Ni3Sr2, slab model of the (100) surface, around 8 angstroms thick, outermost strontium swapped out for barium / DFT (PBEsol) / work function 2.40 eV
Co2Zr3Mg(110) [P4/mmm], film thickness 6.5 Å / r2SCAN meta-GGA (remark: doubtful) / work function 3.72 eV
InAgZr2(110) [P4/mmm], film thickness 4.4 Å / HSE06 hybrid DFT / work function 3.89 eV
Ni8PtCo2(001) [C2/m], film thickness 10.7 Å / r2SCAN meta-GGA / work function 4.27 eV